When NiHf₃C (No. 63) is calculated with r2SCAN, the volume is 16.0 Å³/atom. We ran PBEsol on Ti₂NiGe₂ (No. 12) and found that its volume is 14.5 Å³/atom. When TiHfS₃Se (No. 6) ((100) in-plane biaxial strain of +1%) is calculated with HSE06+D3, the volume is 22.1 Å³/atom. When AlW₅Ti₆ (No. 71) (-1.5% uniaxial deformation along [100]) is calculated with EAM (force field), the volume is 16.7 Å³/atom.